First-principles data

r2SCAN meta-GGA gives the BaInSb (001) surface [Pnma] (9.9 Å thick) (remark: doubtful) an electron work function of 3.53 eV.

r2SCAN meta-GGA gives a thin (11-20)-oriented layer of Ti2InN (slab thickness of about 9 Å, surface indexed in the ordered cell) an electron work function of 3.68 eV.